Computed values

At the DFT (PBEsol) level, Ni3CuGe3Si (Pm, No. 6) shows a heat of formation of -0.29 eV per atom.

According to r2SCAN meta-GGA, Ca4AuSb3 (Cc) has a calculated density of 5.17 g/cm3, a formation energy with respect to competing phases of 36 meV/atom and a cohesive energy Ec of 3.51 eV per atom.